TiSi<sub>2</sub>O<sub>6</sub> (C222), under 2 GPa pressure / rev-vdW-DF2 / calculated lowest direct band-gap energy E<sub>dir</sub> 4.258 eV
InGaPAs (P3m1), -1.2% equibiaxial strain in (0001) / PET-OMAD-S (machine-learned potential) / lowest zone-center optical phonon frequency (negative if imaginary) 48.00 1/cm
NaLiCu<sub>2</sub>Se<sub>2</sub> (P4mm) / hybrid DFT (HSE06) / calculated band-gap energy 1.53 eV
Bi<sub>2</sub>Sb<sub>4</sub>Te<sub>9</sub>, sheet / HSEsol / electron affinity χ 4.23 eV